Within AMSET (r2SCAN's bands fitted to HSE06's, with spin-orbit coupling), BaLi2SiSe4 (space group I-42m) (temperature: 300, bands: hse06, carriers: holes, doping: 19) is found to have a p-type Seebeck coefficient S (10¹⁹ cm⁻³, 300 K, AMSET) of 251 μV/K, a peak thermoelectric power factor (PF) for holes calculated with AMSET at 300 K of 5.0 μW/(cm K²), a (S²σ)_max for hole doping along the highest-PF axis (AMSET, T = 300 K) of 5.6 μW/(cm K²), a best-to-worst-axis S²σ ratio at 300 K from AMSET, at the hole concentration that maximises the best-axis S²σ of 1.5 and a figure of merit zT at 300 K and optimal hole doping, using an assumed value of κ_l of 0.13.

Within AMSET without the carriers' screening of phonons (r2SCAN's bands fitted to HSE06's, with spin-orbit coupling), Ba2AgBi (space group Fm-3m) (temperature: 300, bands: hse06, carriers: holes, doping: 19) is found to have a p-type Seebeck coefficient S (10¹⁹ cm⁻³, 300 K, AMSET) of 278 μV/K.